Calculated properties

Compound  Symmetry  Case  Theory  Remark  Result
monoclinic Al2GeSiO7  #8  -2.25% biaxial (001) strain at constant perpendicular cell length  rigid-ion Morse (force field)  -  E_strain 15.78 meV per atom; average in-plane stress (σ_xx + σ_yy)/2 (tensile > 0) -11.55 GPa
trigonal WReSSe3  #156  -  MACE-MPA-0 (machine-learned potential)  doubtful: it includes the strain energy of another functional's geometry  formation energy per atom -0.4 eV atom⁻¹
trigonal Cu2GaScO4  #164  -  DFT (PBEsol)  -  electron effective mass 0.47 m₀
Co7NiSi8  R3  -  PET-OMat-S (machine-learned potential)  -  polycrystalline shear modulus in the Voigt-Reuss-Hill approximation 111.2 GPa; E_VRH 285.2 GPa; c11 373.1 GPa; c12 144.1 GPa; c13 140.2 GPa; c33 373.4 GPa
tetragonal ordered Cd0.5Zn0.5SnO2  #99  under 6 GPa  HSE06@PBE  -  calculated energy band gap 1.5 eV
La12Co6Pb  Im-3  -  DFT (PBE)  -  lattice parameter a 10.20 angstrom
monoclinic aluminum monoselenide  #12  -  HSE06@PBE  -  calculated lowest direct band-gap energy E_dir 2.812 eV
tetragonal AuMnAs  #129  in the unit cell of CuMnAs  r²SCAN+rVV10  -  calculated energy band gap 0.0 eV